TlNbB2O6 [Pna21] by r²SCAN => high-frequency dielectric constant ε∞ (r2SCAN) 3.76
rhombohedral Zr3ON [R-3] by HSE => computed band gap 0.0 eV
monoclinic BaPb4Zr5O15 [Cm] by r²SCAN => shear modulus of elasticity 63 GPa, E 163 GPa
(1 0 1)-oriented tetragonal CaZn15Be16Te32 surface [I-4m2] by r²SCAN => surface energy per unit area 0.6 J/m²